Simulation summary

1. adsorbed SiH2CH3 on Si-terminated Mo5Si3(110): rev-vdW-DF2 (remark: this method missed its lab check) reaction energy to form it from the gases CH4, SiH4 and H2 -1.16 eV